Formula & Symmetry & Case & Method & Remark & Result \\
\hline
CdHgS2 & R3m & at 1.5 GPa & HSE & without LO-TO splitting & highest phonon wavenumber at q = 0 (without LO–TO splitting) 304 cm⁻¹ \\
Na2AsPS4 & P1 & -1% uniaxial strain along [001] & GGA-PBEsol & - & E(ε) − E(0) 0.118 meV atom⁻¹; uniaxial normal stress (compression negative) -0.163 GPa \\
LaYO2Te & I4mm & - & r2SCAN+D3(BJ) & - & calculated band gap 2.05 eV \\
KAsF6 & R-3 & -3% uniaxial strain along [0001] & GLLB-SC & - & calculated minimum direct energy gap 9.472 eV \\
BaCrF6 & R-3m & at 12 GPa & SOGGA11 & - & total magnetic moment per atom 0.25 μB/atom \\
CsRbGeBr4 & I4mm & +1% biaxial strain in the (110) plane & MACE-MPA-0+D3(BJ) (machine-learned potential) & - & V/N 38.6 Å^3/atom \\
Cd2Al & P-62m & - & HISS & - & V/N 21.2 Å^3/atom \\
Tl2SnPbSe3 & Cm & - & HSE & - & V/N 31.4 Å^3/atom \\
Cd2Zn2S3Te & R3m & -1% biaxial strain in the (0001) plane & Stillinger-Weber (force field) & - & min. optical phonon freq. at Γ (imag. as negative) 48.44 cm⁻¹ \\
SrTiSb & I4/mmm & +1% biaxial strain in the (110) plane & MACE-MPA-0 (machine-learned potential) & - & min. optical phonon freq. at Γ (imag. as negative) 71.71 cm⁻¹ \\
CuAg & P-6m2 & - & LDA & - & V/N 13.7 Å^3/atom \\
Ta3ZrW2 & P4/mmm & +3% uniaxial strain along [001] & HSE & - & min. optical phonon freq. at Γ (imag. as negative) 45.36 cm⁻¹ \\